Q: What does PBEsol ΔSCF on r2SCAN+rVV10 geometries give for an In atom (in a molecule with no bond to the surface; bonded to 3 C) of intact adsorbed InMe3 on Ru(0001) surface with a monolayer of hydrogen adsorbed at fcc hollow sites (coverage 0.99 per nm²) (remark: not checked against measurements; a charge-transfer final state, so the main line may lie higher)?
A: The work-function-corrected In 3d5/2 core-level shift relative to In bonded to 3 C in gaseous InMe3 (adsorbate-free surface Φ added) is -2.03 eV.

Task: estimate the HSE06 ΔSCF on r2SCAN+rVV10 geometries result for a surface In atom (bonded to 3 As, and to C of the adsorbate; 0.1 Å below the adsorbate-free surface's top heavy atom) beside the adsorbed product of the step ZnEt2 → ZnEt* + Et* on bare InAs(110) surface (coverage 0.64 per nm²) (remark: its lab check passed, but had no case like this; the product may have lower forms).
Answer: In 3d5/2 core-level shift with respect to the substrate line -0.26 eV

Task: estimate the HSE06 ΔSCF on r2SCAN+rVV10 geometries result for a surface In atom (bonded to 5 O, and to Cl of the adsorbate; 0.9 Å below the adsorbate-free surface's top heavy atom; one of 2 alike) beside reacted BCl3 (split into BCl2 (on O) and Cl (on In)) on bare bixbyite In2O3(111) (coverage 0.56 per nm²) (remark: its lab check passed, but had no case like this; other products may be lower).
Answer: In 3d5/2 core-level shift with respect to the substrate line 0.29 eV